Computed values

Calculations on lithium hafnium nitride (LiHf₂N₃) (P3̄m1) with evGW0@PBEsol yield a computed band gap of 2.82 eV. Calculations on Al4P3Sb (I-42m) with HISS yield a computed minimum direct band gap of 2.151 eV. Calculations on Hf₂CO (P4/nmm) (using the Hf₂CN cell parameters) with r²SCAN yield a computed band gap of 0.00 eV. With HSE, we obtain for the V-Ga compound V₅Ga (Cmmm) (remark: without LO-TO splitting) a maximum zone-center phonon frequency (no LO-TO splitting) of 320 cm⁻¹.